DFT results

## gas-phase abstraction Si(CH3)3(N(CH3)2) + CH3 → Si(CH2)(CH3)2(N(CH3)2) + CH4
transition-state theory with Eckart tunneling on PW6B95-D3(BJ)//ωB97X-D3(BJ) results
log10 of the bimolecular rate constant in cm³/(molecule·s) at 100 °C (high-pressure limit): -17.9
log10 of the bimolecular rate constant in cm³/(molecule·s) at 200 °C (high-pressure limit): -17.0
log10 of the bimolecular rate constant in cm³/(molecule·s) at 300 °C (high-pressure limit): -16.4
log10 of the bimolecular rate constant in cm³/(molecule·s) at 400 °C (high-pressure limit): -15.9

## the gas-phase silylation BCl3 + SiHCl3 → BCl2SiCl3 + HCl
transition-state theory with Eckart tunneling on ωB97M-V//ωB97X-D3(BJ) results
remark: not checked against measurements
log10 of the bimolecular rate constant in cm³/(molecule·s) at 100 °C (high-pressure limit): -41.8
log10 of the bimolecular rate constant in cm³/(molecule·s) at 200 °C (high-pressure limit): -36.0
log10 of the bimolecular rate constant in cm³/(molecule·s) at 300 °C (high-pressure limit): -32.2
log10 of the bimolecular rate constant in cm³/(molecule·s) at 400 °C (high-pressure limit): -29.5

## the gas-phase ligand exchange SiH3N(CH3)2 + SiH2Cl2 → SiH3Cl + SiH2ClN(CH3)2
transition-state theory with Eckart tunneling on ωB97M-V//ωB97X-D3(BJ) results
remark: not checked against measurements
log10 of the bimolecular rate constant in cm³/(molecule·s) at 100 °C (high-pressure limit): -21.5
log10 of the bimolecular rate constant in cm³/(molecule·s) at 200 °C (high-pressure limit): -20.3
log10 of the bimolecular rate constant in cm³/(molecule·s) at 300 °C (high-pressure limit): -19.5
log10 of the bimolecular rate constant in cm³/(molecule·s) at 400 °C (high-pressure limit): -18.9

## gas-phase reaction HN(CH3)2 + SiH(OSiH3)3 → H2 + Si(OSiH3)3(N(CH3)2), second reactant: a molecular model of a hydride; surface modeled: silica
transition-state theory with Eckart tunneling on PW6B95-D3(BJ)//ωB97X-D3(BJ) results
remark: not checked against measurements
log10 of the bimolecular rate constant in cm³/(molecule·s) at 100 °C (high-pressure limit): -31.0
log10 of the bimolecular rate constant in cm³/(molecule·s) at 200 °C (high-pressure limit): -27.7
log10 of the bimolecular rate constant in cm³/(molecule·s) at 300 °C (high-pressure limit): -25.5
log10 of the bimolecular rate constant in cm³/(molecule·s) at 400 °C (high-pressure limit): -24.0

## gas-phase reaction between HfCl4 and SiH3 yielding HfCl3 and SiH3Cl by abstraction
transition-state theory with Eckart tunneling on ωB97M-V//ωB97X-D3(BJ) results
remark: not checked against measurements; strong spin-orbit coupling is left out
log10 of the bimolecular rate constant in cm³/(molecule·s) at 100 °C (high-pressure limit): -16.2
log10 of the bimolecular rate constant in cm³/(molecule·s) at 200 °C (high-pressure limit): -15.5
log10 of the bimolecular rate constant in cm³/(molecule·s) at 300 °C (high-pressure limit): -15.0
log10 of the bimolecular rate constant in cm³/(molecule·s) at 400 °C (high-pressure limit): -14.7

## homogeneous gas reaction SiH(CH3)3 + SiH2 → CH3SiH2SiH(CH3)CH3 (bond insertion)
transition-state theory with Eckart tunneling on PBE0-D3(BJ)//ωB97X-D3(BJ) results
remark: the same calculation in ωB97M-V missed its lab check on rates; may be far slower at low pressure
log10 of the bimolecular rate constant in cm³/(molecule·s) at 100 °C (high-pressure limit): -16.8
log10 of the bimolecular rate constant in cm³/(molecule·s) at 200 °C (high-pressure limit): -16.2
log10 of the bimolecular rate constant in cm³/(molecule·s) at 300 °C (high-pressure limit): -15.8
log10 of the bimolecular rate constant in cm³/(molecule·s) at 400 °C (high-pressure limit): -15.4

## gas-phase abstraction Ru(EtCp)(dmpd) + H → Ru(cyclo[C(CHCH3)CHCHCHCH])(dmpd) + H2, dmpd: 2,4-dimethylpentadienyl
transition-state theory with Eckart tunneling on r2SCAN-D4//ωB97X-D3(BJ) results
remark: not checked against measurements
log10 of the bimolecular rate constant in cm³/(molecule·s) at 100 °C (high-pressure limit): -10.4
log10 of the bimolecular rate constant in cm³/(molecule·s) at 200 °C (high-pressure limit): -10.4
log10 of the bimolecular rate constant in cm³/(molecule·s) at 300 °C (high-pressure limit): -10.5
log10 of the bimolecular rate constant in cm³/(molecule·s) at 400 °C (high-pressure limit): -10.5

## gas-phase reaction C6H5NH2 + Si(CH3)(OSiH3)3 → CH4 + Si(OSiH3)3(NHC6H5), second reactant: a molecular model of a methyl; surface modeled: a low-k organosilicate
transition-state theory with Eckart tunneling on PBE0-D3(BJ)//ωB97X-D3(BJ) results
remark: not checked against measurements
log10 of the bimolecular rate constant in cm³/(molecule·s) at 100 °C (high-pressure limit): -43.3
log10 of the bimolecular rate constant in cm³/(molecule·s) at 200 °C (high-pressure limit): -37.9
log10 of the bimolecular rate constant in cm³/(molecule·s) at 300 °C (high-pressure limit): -34.2
log10 of the bimolecular rate constant in cm³/(molecule·s) at 400 °C (high-pressure limit): -31.6

## formation of MoO(CH3O)(OH)Br2 from MoO2Br2 and CH3OH via gas-phase addition
transition-state theory with Eckart tunneling on CCSD(T)//ωB97X-D3(BJ) results
remark: not checked against measurements; may be far slower at low pressure; its basis overbinds saddles with such heavy atoms, so the barrier is probably too low
log10 of the bimolecular rate constant in cm³/(molecule·s) at 100 °C (high-pressure limit): -24.6
log10 of the bimolecular rate constant in cm³/(molecule·s) at 200 °C (high-pressure limit): -22.6
log10 of the bimolecular rate constant in cm³/(molecule·s) at 300 °C (high-pressure limit): -21.2
log10 of the bimolecular rate constant in cm³/(molecule·s) at 400 °C (high-pressure limit): -20.2

## the gas-phase addition MoO2I2 + N2H4 → MoO(NH2NH)(OH)I2
transition-state theory with Eckart tunneling on r2SCAN-D4//ωB97X-D3(BJ) results
remark: not checked against measurements; may be far slower at low pressure
log10 of the bimolecular rate constant in cm³/(molecule·s) at 100 °C (high-pressure limit): -20.4
log10 of the bimolecular rate constant in cm³/(molecule·s) at 200 °C (high-pressure limit): -19.4
log10 of the bimolecular rate constant in cm³/(molecule·s) at 300 °C (high-pressure limit): -18.7
log10 of the bimolecular rate constant in cm³/(molecule·s) at 400 °C (high-pressure limit): -18.1

## gas-phase protolysis NiCp2 + CH3OH → Ni(CH3O)Cp + CpH
transition-state theory with Eckart tunneling on ωB97M-V//ωB97X-D3(BJ) results
remark: this method missed its lab check on rates
log10 of the bimolecular rate constant in cm³/(molecule·s) at 100 °C (high-pressure limit): -27.1
log10 of the bimolecular rate constant in cm³/(molecule·s) at 200 °C (high-pressure limit): -24.3
log10 of the bimolecular rate constant in cm³/(molecule·s) at 300 °C (high-pressure limit): -22.4
log10 of the bimolecular rate constant in cm³/(molecule·s) at 400 °C (high-pressure limit): -21.0

## the gas-phase oxygen transfer MoOCl4 + CO → MoCl4 + CO2
transition-state theory with Eckart tunneling on PBE0-D3(BJ)//ωB97X-D3(BJ) results
remark: the same calculation in ωB97M-V missed its lab check on rates; needs a change of spin, so may be far slower; a far lower saddle may exist
log10(k_∞/cm³ molecule⁻¹ s⁻¹) at 100 °C on the singlet surface: -32.1
log10(k_∞/cm³ molecule⁻¹ s⁻¹) at 200 °C on the singlet surface: -28.2
log10(k_∞/cm³ molecule⁻¹ s⁻¹) at 300 °C on the singlet surface: -25.6
log10(k_∞/cm³ molecule⁻¹ s⁻¹) at 400 °C on the singlet surface: -23.8

## gas-phase abstraction Al(CH3CH(CH3)O)(CH3)2 + OH → Al(CH3CH(CH2)O)(CH3)2 + H2O
transition-state theory with Eckart tunneling on PBE0-D3(BJ)//ωB97X-D3(BJ) results
remark: in ωB97M-V at 300 °C it's limited by collisions, so only an upper bound; overstated, as the saddle lies below the reactants; the pair may be trapped as a complex
log10 of the bimolecular rate constant in cm³/(molecule·s) at 100 °C (high-pressure limit): -9.2
log10 of the bimolecular rate constant in cm³/(molecule·s) at 200 °C (high-pressure limit): -9.2
log10 of the bimolecular rate constant in cm³/(molecule·s) at 300 °C (high-pressure limit): -9.1
log10 of the bimolecular rate constant in cm³/(molecule·s) at 400 °C (high-pressure limit): -9.1

## Rh(CH2CHCH2)(CO)2 + SiH4 → Rh(SiH3)(CO)2 + CH3CHCH2 (silylation, gas phase)
transition-state theory with Eckart tunneling on PW6B95-D3(BJ)//ωB97X-D3(BJ) results
remark: not checked against measurements
log10 of the bimolecular rate constant in cm³/(molecule·s) at 100 °C (high-pressure limit): -21.8
log10 of the bimolecular rate constant in cm³/(molecule·s) at 200 °C (high-pressure limit): -20.0
log10 of the bimolecular rate constant in cm³/(molecule·s) at 300 °C (high-pressure limit): -18.8
log10 of the bimolecular rate constant in cm³/(molecule·s) at 400 °C (high-pressure limit): -17.9

## the gas-phase reaction MoO2Br2 + Si(OCH3)(OSiH3)3 → MoO2(OSi(OSiH3)3)Br + CH3Br, second reactant: a molecular model of a methoxy group; surface modeled: silica
transition-state theory with Eckart tunneling on PW6B95-D3(BJ)//ωB97X-D3(BJ) results
remark: not checked against measurements
log10 of the bimolecular rate constant in cm³/(molecule·s) at 100 °C (high-pressure limit): -42.7
log10 of the bimolecular rate constant in cm³/(molecule·s) at 200 °C (high-pressure limit): -37.3
log10 of the bimolecular rate constant in cm³/(molecule·s) at 300 °C (high-pressure limit): -33.7
log10 of the bimolecular rate constant in cm³/(molecule·s) at 400 °C (high-pressure limit): -31.2

## gas-phase reaction HfI4 + Si(NH2)4 → Hf(NH2)I3 + SiI(NH2)3, second reactant: a molecular model of an amino group; surface modeled: silicon nitride
transition-state theory with Eckart tunneling on ωB97M-V//ωB97X-D3(BJ) results
remark: not checked against measurements; the pair has a much lower bound form, so the molecule may stay on the site instead; another of the model's groups binds in the highest saddle, which may lie too low; overstated, as the saddle lies below the reactants; the pair may be trapped as a complex
log10 of the bimolecular rate constant in cm³/(molecule·s) at 100 °C (high-pressure limit): -10.7
log10 of the bimolecular rate constant in cm³/(molecule·s) at 200 °C (high-pressure limit): -10.3
log10 of the bimolecular rate constant in cm³/(molecule·s) at 300 °C (high-pressure limit): -11.1
log10 of the bimolecular rate constant in cm³/(molecule·s) at 400 °C (high-pressure limit): -11.8